According to MACE-MPA-0 (machine-learned potential), Zn3CdMg2O6 (space group P3m1) (biaxially strained by +0.8% in the (10-10) plane) has a volume of 10.6 Å^3/atom.

According to PET-OMAD-S (machine-learned potential), Ba2Au3Ga (space group Pmm2) has a G_VRH of 16.44 GPa, an aggregate Young's modulus Y (VRH) of 44.20 GPa, a Voigt-Reuss-Hill Poisson ratio ν_VRH of 0.344, a longitudinal sound speed in the polycrystalline material of 2.698 km s⁻¹, a transverse elastic wave velocity in the polycrystal of 1.316 km s⁻¹ and a Debye characteristic temperature from elastic data of 146.3 K.

According to r²SCAN+rVV10, Sn2CdPbSb4 (space group I-4) has a volume of 37.3 Å^3/atom.

At the DFT (PBEsol) level, AuK5I4 (space group C2/m) shows an effective mass of electrons of 0.92 mₑ.